Relaxed structures from a DFT study of Ge on Si's site at the Si core of the 90° Shockley partial in SiC (F-43m)

They can include metastable forms and reference structures, such as a clean host or a free molecule. Learned potentials proposed many of the starting structures, and made any amorphous part.

The defect in the dipole's cell (C288GeSi287, charge +2), relaxed in r2SCAN:
576
Lattice="15.0888 -15.1411 0.0158 16.9147 15.1411 -0.0209 0 0 12.3218" pbc="T T T"
C 15.71 -12.926 0.014
Si 17.454 -12.282 0.018
C 12.055 -10.417 0.013
C 17.393 -10.395 0.013
Si 13.835 -9.78 0.012
Si 19.14 -9.73 0.012
C 8.443 -7.885 0.02
C 13.823 -7.883 0.007
C 19.134 -7.861 0.008
Si 15.607 -7.254 0.007
Si 10.241 -7.249 0.008
Si 20.902 -7.242 0.006
C 20.926 -5.373 0.008
Si 22.7 -4.78 0.023
Si 6.6 -4.706 0.018
Si 17.431 -4.731 0.002
C 22.753 -2.897 0.023
C 27.848 -2.915 0.008
C 6.529 -2.812 0.016
Si 2.876 -2.199 0.017
C 2.624 -0.309 0.039
Si 0.812 0.323 0.009
Si 6.041 0.367 0.046
C 16.274 2.213 -0.006
C 27.269 2.157 0.007
C 11.07 2.349 -0.005
Si 29.044 2.828 -0.003
Si 12.826 2.906 -0.001
C 18.151 4.735 0
C 23.548 4.681 0.03
C 12.866 4.767 0.005
Si 25.351 5.326 0.007
Si 9.341 5.4 -0.008
Si 14.631 5.383 0.002
Si 19.95 5.354 0.005
C 9.339 7.248 -0.001
C 14.636 7.257 0.006
C 19.966 7.253 0.004
Si 11.105 7.86 0.02
Si 16.402 7.89 0
Si 21.755 7.883 0.009
C 11.083 9.718 0.048
C 16.365 9.776 -0.003
C 21.732 9.787 0
Si 12.829 10.359 0.006
Si 18.129 10.408 -0.005
C 18.034 12.298 -0.011
Si 14.473 12.909 -0.015
Si 10.914 0.506 0.135
Si 23.544 2.755 0.066
Si 24.524 -2.321 0.171
C 25.058 -0.499 0.607
Si 8.814 0.516 1.187
C 26.592 -0.493 1.318
C 13.054 -12.936 1.55
C 20.029 -10.363 1.538
C 16.49 -7.882 1.548
C 21.774 -7.874 1.542
Si 12.93 -7.259 1.548
Si 18.258 -7.243 1.547
C 12.967 -5.356 1.545
C 18.29 -5.363 1.544
Si 9.368 -4.672 1.514
Si 14.773 -4.733 1.543
Si 20.065 -4.747 1.546
C 20.147 -2.864 1.538
C 14.879 -2.837 1.54
C 9.413 -2.733 1.459
Si 11.34 -2.16 1.519
Si 16.698 -2.203 1.534
C 22.169 -0.379 1.488
C 16.936 -0.316 1.517
Si 13.508 0.331 1.543
Si 18.763 0.314 1.494
Si 30.176 0.312 1.515
C 3.261 2.23 1.54
C 13.646 2.22 1.537
C 18.957 2.202 1.526
C 8.447 2.326 1.48
Si 20.795 2.806 1.533
Si 4.976 2.911 1.524
Si 15.428 2.855 1.536
Si 10.199 2.959 1.523
C 15.494 4.739 1.541
C 20.845 4.71 1.543
C 26.244 4.664 1.541
C 10.218 4.801 1.54
Si 6.69 5.416 1.515
Si 11.99 5.39 1.542
Si 17.276 5.371 1.54
C 17.291 7.261 1.541
Si 13.75 7.878 1.547
Si 19.072 7.891 1.542
C 13.716 9.752 1.549
C 19.043 9.788 1.538
Si 15.465 10.397 1.538
Si 20.822 10.427 1.538
C 15.375 12.282 1.526
Si 17.113 12.93 1.527
C 16.896 14.822 1.525
Si 14.813 -12.295 1.554
C 14.738 -10.406 1.552
Si 11.131 -9.809 1.555
Si 16.502 -9.769 1.552
C 11.131 -7.89 1.55
Si 23.545 -7.284 1.552
Si 7.545 -7.239 1.562
C 23.542 -5.441 1.56
C 7.553 -5.302 1.552
Si 25.293 -4.833 1.626
C 3.83 -2.814 1.56
Si 21.924 -2.269 1.553
Si 26.967 -2.327 1.556
Si 5.612 -2.152 1.576
C 5.345 -0.26 1.635
C 11.764 -0.302 1.569
Si 3.48 0.346 1.573
Si 26.269 2.725 1.554
Si 22.654 5.326 1.569
C 11.989 7.247 1.556
C 22.667 7.251 1.552
C 25.264 -2.992 1.716
C 24.383 2.107 1.657
Si 23.919 0.233 1.869
C 9.107 -0.276 2.913
Si 8.6 -2.112 3.031
C 29.281 -0.336 3.013
Si 21.34 0.271 3.018
Si 27.402 0.264 2.965
Si 7.569 2.967 3.019
C 7.577 4.812 3.049
C 15.718 -12.926 3.094
Si 17.461 -12.282 3.097
C 12.051 -10.424 3.092
C 17.395 -10.4 3.092
Si 13.832 -9.784 3.09
Si 19.144 -9.752 3.085
C 8.443 -7.887 3.099
C 13.823 -7.888 3.088
C 19.13 -7.882 3.086
Si 15.606 -7.256 3.087
Si 20.892 -7.265 3.083
Si 10.237 -7.24 3.087
C 15.644 -5.364 3.083
C 20.902 -5.411 3.086
C 10.259 -5.307 3.074
Si 22.669 -4.841 3.093
Si 12.084 -4.717 3.082
Si 17.43 -4.731 3.083
Si 6.655 -4.648 3.096
C 22.675 -3.016 3.089
C 27.85 -2.902 3.103
C 12.169 -2.814 3.085
C 17.532 -2.844 3.078
C 6.656 -2.671 3.096
Si 2.873 -2.2 3.094
Si 14.03 -2.2 3.081
Si 19.326 -2.219 3.076
C 2.642 -0.306 3.101
C 14.308 -0.313 3.09
C 19.542 -0.332 3.055
Si 0.826 0.325 3.079
Si 16.118 0.327 3.075
Si 10.879 0.354 3.051
C 11.015 2.239 3.055
C 16.282 2.213 3.075
C 21.656 2.158 3.096
C 27.244 2.163 3.067
C 5.826 2.351 3.076
Si 18.089 2.845 3.071
Si 29.032 2.817 3.063
Si 12.792 2.864 3.065
C 12.845 4.738 3.081
C 18.157 4.737 3.078
C 23.545 4.681 3.13
Si 25.352 5.323 3.089
Si 9.339 5.412 3.072
Si 14.62 5.369 3.079
Si 19.957 5.359 3.083
C 14.629 7.247 3.085
C 9.338 7.258 3.084
C 19.977 7.265 3.081
Si 11.108 7.854 3.101
Si 16.398 7.886 3.081
Si 21.772 7.902 3.087
C 11.092 9.702 3.13
C 16.363 9.772 3.078
C 21.766 9.829 3.079
Si 12.828 10.361 3.095
Si 18.127 10.407 3.076
C 18.033 12.298 3.069
Si 14.467 12.917 3.058
Si 6.029 0.506 3.218
Si 23.533 2.756 3.187
Si 24.357 -2.345 3.268
C 23.843 -0.512 3.732
Si 8.137 0.538 4.258
C 22.303 -0.5 4.404
C 26.735 -0.38 4.549
C 13.04 -12.939 4.625
Si 14.807 -12.3 4.631
C 14.734 -10.409 4.632
C 20.029 -10.356 4.635
Si 11.149 -9.786 4.632
Si 16.5 -9.771 4.63
C 11.14 -7.876 4.626
C 16.487 -7.885 4.628
C 21.777 -7.874 4.625
Si 12.935 -7.254 4.627
Si 23.546 -7.276 4.639
Si 7.545 -7.24 4.64
Si 18.255 -7.248 4.624
C 12.971 -5.354 4.622
C 18.285 -5.371 4.623
C 23.544 -5.426 4.646
C 7.554 -5.304 4.635
Si 20.059 -4.761 4.623
Si 9.368 -4.679 4.626
Si 14.775 -4.734 4.623
C 20.134 -2.889 4.62
C 3.822 -2.827 4.629
C 14.882 -2.84 4.621
C 9.414 -2.739 4.626
Si 21.907 -2.326 4.611
Si 26.961 -2.271 4.633
Si 5.593 -2.156 4.632
Si 11.305 -2.189 4.634
Si 16.699 -2.204 4.619
C 11.607 -0.294 4.632
C 16.932 -0.317 4.619
Si 13.49 0.346 4.615
Si 18.743 0.318 4.602
Si 30.152 0.309 4.572
C 3.26 2.231 4.629
C 13.627 2.223 4.615
C 18.944 2.207 4.616
C 8.431 2.339 4.558
Si 20.776 2.821 4.621
Si 26.339 2.804 4.639
Si 4.972 2.924 4.618
Si 10.178 2.918 4.572
Si 15.428 2.855 4.612
C 15.489 4.736 4.62
C 20.838 4.721 4.628
C 26.279 4.709 4.624
C 10.213 4.77 4.608
Si 6.694 5.413 4.598
Si 11.981 5.379 4.618
Si 17.276 5.369 4.618
C 11.986 7.237 4.638
C 17.289 7.257 4.62
C 22.665 7.259 4.633
Si 13.748 7.871 4.625
Si 19.072 7.887 4.621
C 13.717 9.742 4.628
C 19.042 9.783 4.616
Si 15.464 10.397 4.617
Si 20.82 10.421 4.616
C 15.372 12.286 4.604
Si 17.112 12.931 4.605
C 16.891 14.824 4.587
Si 25.302 -4.822 4.684
C 25.279 -2.973 4.74
C 5.212 -0.283 4.692
Si 3.43 0.342 4.657
C 24.557 2.141 4.742
Si 22.647 5.338 4.651
Si 24.989 0.259 4.955
Si 21.514 0.261 6.048
Si 8.368 -2.165 6.123
C 8.036 -0.258 6.052
C 19.629 -0.336 6.102
C 29.363 -0.34 6.129
Si 27.568 0.263 6.083
C 21.688 2.159 6.138
C 11.013 2.305 6.146
Si 7.578 2.957 6.104
C 7.577 4.798 6.139
Si 9.342 5.395 6.148
C 18.035 12.298 6.148
Si 14.472 12.908 6.145
C 15.712 -12.926 6.174
Si 17.455 -12.279 6.177
C 12.054 -10.416 6.174
C 17.395 -10.394 6.172
Si 13.835 -9.78 6.173
Si 19.141 -9.729 6.165
C 8.443 -7.884 6.181
C 13.823 -7.884 6.17
C 19.135 -7.861 6.165
Si 10.241 -7.251 6.168
Si 15.607 -7.255 6.168
Si 20.903 -7.244 6.164
C 15.644 -5.363 6.166
C 20.927 -5.375 6.167
C 10.271 -5.333 6.157
Si 22.7 -4.781 6.183
Si 6.611 -4.698 6.173
Si 12.09 -4.729 6.163
Si 17.432 -4.732 6.164
C 22.753 -2.897 6.184
C 27.847 -2.917 6.169
C 6.557 -2.786 6.167
C 12.187 -2.826 6.159
C 17.536 -2.843 6.16
Si 2.877 -2.199 6.175
Si 14.032 -2.208 6.16
Si 19.337 -2.218 6.152
C 2.619 -0.308 6.19
C 14.274 -0.315 6.159
Si 0.807 0.323 6.165
Si 16.096 0.326 6.151
Si 6.035 0.408 6.176
Si 11.087 0.505 6.154
C 16.268 2.212 6.156
C 27.269 2.157 6.168
C 5.873 2.274 6.155
Si 18.08 2.846 6.154
Si 23.544 2.755 6.227
Si 29.044 2.828 6.157
Si 12.82 2.899 6.153
C 18.15 4.735 6.161
C 23.548 4.681 6.191
C 12.847 4.753 6.162
Si 25.351 5.326 6.168
Si 14.625 5.376 6.161
Si 19.951 5.356 6.166
C 9.34 7.242 6.16
C 14.63 7.25 6.166
C 19.968 7.256 6.164
Si 11.104 7.856 6.18
Si 16.399 7.887 6.161
Si 21.759 7.887 6.17
C 11.082 9.715 6.209
C 16.363 9.773 6.158
C 21.74 9.796 6.16
Si 12.828 10.357 6.167
Si 18.128 10.407 6.155
Si 24.524 -2.321 6.332
C 25.057 -0.499 6.768
C 26.592 -0.493 7.478
C 9.408 -2.754 7.637
C 22.17 -0.38 7.649
Si 8.474 0.535 7.629
C 13.055 -12.936 7.71
Si 14.813 -12.295 7.715
C 14.739 -10.406 7.713
C 20.027 -10.348 7.694
Si 11.131 -9.809 7.716
Si 16.503 -9.769 7.712
C 11.13 -7.89 7.712
C 16.491 -7.883 7.708
C 21.775 -7.871 7.702
Si 12.929 -7.26 7.711
Si 23.546 -7.284 7.712
Si 7.543 -7.241 7.723
Si 18.259 -7.245 7.707
C 12.965 -5.354 7.709
C 18.291 -5.365 7.704
C 23.543 -5.441 7.72
C 7.549 -5.302 7.713
Si 9.365 -4.688 7.682
Si 14.772 -4.734 7.706
Si 20.066 -4.748 7.707
C 20.148 -2.866 7.7
C 3.831 -2.817 7.718
C 14.875 -2.838 7.705
Si 21.925 -2.269 7.714
Si 26.967 -2.328 7.717
Si 5.612 -2.162 7.721
Si 11.301 -2.19 7.678
Si 16.696 -2.206 7.698
C 5.317 -0.279 7.716
C 11.608 -0.289 7.693
C 16.926 -0.318 7.684
Si 3.463 0.348 7.719
Si 18.761 0.313 7.657
Si 30.175 0.311 7.675
Si 13.48 0.352 7.695
C 3.264 2.233 7.699
C 13.623 2.225 7.695
C 18.954 2.2 7.687
C 8.415 2.335 7.671
Si 26.269 2.724 7.715
Si 20.794 2.805 7.694
Si 4.97 2.934 7.688
Si 10.192 2.933 7.712
Si 15.424 2.857 7.697
C 15.486 4.737 7.701
C 20.844 4.709 7.704
C 26.243 4.664 7.702
C 10.208 4.775 7.699
Si 22.653 5.325 7.73
Si 6.69 5.422 7.676
Si 11.983 5.38 7.708
Si 17.274 5.37 7.701
C 11.984 7.238 7.717
C 17.288 7.259 7.702
C 22.666 7.25 7.712
Si 13.746 7.873 7.708
Si 19.071 7.89 7.702
C 13.713 9.748 7.71
C 19.043 9.786 7.698
Si 15.463 10.395 7.699
Si 20.821 10.425 7.699
C 15.374 12.28 7.686
Si 17.111 12.929 7.687
C 16.894 14.821 7.682
Si 25.293 -4.834 7.787
C 24.383 2.107 7.818
C 25.264 -2.993 7.877
Si 23.92 0.233 8.03
C 9.102 -0.296 9.149
Si 27.403 0.264 9.126
Si 19.143 -9.747 9.25
C 13.823 -7.888 9.249
C 19.13 -7.88 9.247
Si 15.607 -7.257 9.248
Si 20.892 -7.263 9.245
C 15.645 -5.365 9.244
C 20.903 -5.41 9.247
C 10.257 -5.312 9.241
Si 12.078 -4.712 9.246
Si 17.431 -4.734 9.243
C 22.676 -3.016 9.25
C 12.151 -2.8 9.245
C 17.533 -2.846 9.238
Si 14.013 -2.202 9.242
Si 19.326 -2.221 9.236
Si 8.587 -2.147 9.215
C 14.242 -0.311 9.247
C 19.542 -0.334 9.214
C 29.282 -0.336 9.174
Si 0.824 0.324 9.235
Si 16.09 0.328 9.231
Si 21.34 0.27 9.178
C 11.008 2.238 9.233
C 16.271 2.212 9.233
C 27.244 2.163 9.227
C 5.818 2.424 9.242
Si 18.084 2.842 9.231
Si 29.033 2.817 9.224
Si 12.789 2.865 9.245
Si 7.56 3.01 9.227
C 12.841 4.737 9.245
C 18.153 4.735 9.238
C 7.579 4.836 9.219
Si 25.351 5.322 9.25
Si 9.344 5.415 9.241
Si 14.618 5.368 9.244
Si 19.955 5.357 9.243
C 14.627 7.245 9.246
C 9.341 7.259 9.243
C 19.975 7.263 9.242
Si 16.396 7.884 9.242
Si 21.77 7.898 9.248
C 16.361 9.77 9.239
C 21.762 9.826 9.24
Si 18.125 10.405 9.237
C 18.031 12.296 9.228
Si 14.467 12.917 9.219
C 15.717 -12.926 9.253
Si 17.461 -12.282 9.26
C 12.051 -10.424 9.253
C 17.395 -10.4 9.252
Si 13.833 -9.784 9.252
C 8.441 -7.888 9.26
Si 10.236 -7.243 9.25
Si 22.67 -4.84 9.253
Si 6.649 -4.653 9.26
C 27.851 -2.902 9.264
C 6.645 -2.668 9.259
Si 2.87 -2.202 9.254
C 2.637 -0.307 9.252
Si 10.855 0.365 9.269
C 21.655 2.157 9.256
Si 23.533 2.756 9.347
C 23.544 4.68 9.291
Si 11.109 7.855 9.264
C 11.093 9.702 9.29
Si 12.829 10.361 9.256
Si 24.358 -2.345 9.429
Ge 6.053 0.509 9.36
C 23.844 -0.512 9.893
Si 8.156 0.527 10.513
C 22.303 -0.5 10.565
C 26.736 -0.38 10.71
Si 30.155 0.309 10.734
C 8.435 2.336 10.734
C 16.896 14.824 10.749
C 13.04 -12.939 10.786
Si 14.807 -12.301 10.792
C 14.735 -10.41 10.793
C 20.024 -10.347 10.804
Si 11.149 -9.787 10.794
Si 16.501 -9.772 10.793
C 11.14 -7.877 10.788
C 16.488 -7.886 10.789
C 21.776 -7.866 10.788
Si 12.934 -7.253 10.787
Si 23.547 -7.274 10.801
Si 7.542 -7.242 10.801
Si 18.256 -7.249 10.787
C 12.97 -5.351 10.781
C 18.286 -5.371 10.785
C 23.545 -5.424 10.806
C 7.549 -5.306 10.799
Si 20.06 -4.761 10.785
Si 25.303 -4.821 10.845
Si 9.364 -4.682 10.794
Si 14.774 -4.732 10.782
C 20.134 -2.889 10.78
C 3.808 -2.838 10.79
C 14.878 -2.839 10.775
C 9.402 -2.746 10.799
Si 21.907 -2.326 10.772
Si 26.962 -2.27 10.794
Si 5.572 -2.164 10.806
Si 11.293 -2.163 10.812
Si 16.695 -2.204 10.775
C 11.57 -0.271 10.848
C 16.92 -0.317 10.768
Si 3.421 0.338 10.814
Si 13.429 0.344 10.807
Si 18.736 0.318 10.756
C 3.255 2.231 10.789
C 13.63 2.222 10.779
C 18.941 2.206 10.774
Si 20.774 2.819 10.781
Si 26.34 2.804 10.8
Si 4.964 2.933 10.799
Si 10.197 2.921 10.775
Si 15.423 2.851 10.777
C 15.489 4.735 10.781
C 20.836 4.719 10.788
C 26.279 4.709 10.785
C 10.214 4.776 10.773
Si 22.646 5.337 10.811
Si 6.689 5.425 10.771
Si 11.985 5.38 10.79
Si 17.274 5.367 10.78
C 11.987 7.24 10.8
C 17.288 7.255 10.781
C 22.663 7.256 10.794
Si 13.749 7.872 10.789
Si 19.069 7.884 10.782
C 13.718 9.744 10.789
C 19.037 9.778 10.777
Si 15.464 10.398 10.778
Si 20.813 10.414 10.779
C 15.373 12.287 10.765
Si 17.113 12.931 10.766
C 25.279 -2.972 10.901
C 5.163 -0.307 10.89
C 24.557 2.141 10.903
Si 24.989 0.259 11.116
C 7.818 -0.287 12.158
Si 21.512 0.262 12.207
Si 27.569 0.263 12.244
C 15.643 -5.362 12.325
C 10.273 -5.333 12.318
Si 12.091 -4.723 12.322
C 12.194 -2.826 12.316
C 17.534 -2.841 12.317
Si 8.319 -2.154 12.274
Si 14.034 -2.2 12.318
Si 19.336 -2.218 12.311
C 14.292 -0.315 12.312
C 19.626 -0.335 12.258
C 29.366 -0.339 12.29
Si 16.093 0.326 12.306
C 21.687 2.159 12.298
C 5.872 2.26 12.315
Si 18.08 2.846 12.314
Si 7.577 2.952 12.288
C 7.575 4.8 12.298
